- V_O+NH near the interface of amorphous SiO2 on amorphous InGaZnO4, 6.4 Å into the amorphous InGaZnO4 from interface 1: r2SCAN (remark: one site in one model; a metastable level in HSE06; the glass itself may hold the carrier; the same calculation in HSE06 missed its lab check) ε(+1/0) − E_VBM, a-InGaZnO4 0.22 eV